Calculated properties

crystal; theory; Hirshfeld charge on the Al in the product [e]; Hirshfeld charge on the Si in the product [e]
gas-phase insertion Al(CH3CH(CH3)O)(CH3)2 + SiHCl → Al(CH3CH(CH3)O)(SiHClCH3)(CH3); ωB97X-D3(BJ); 0.51; 0.19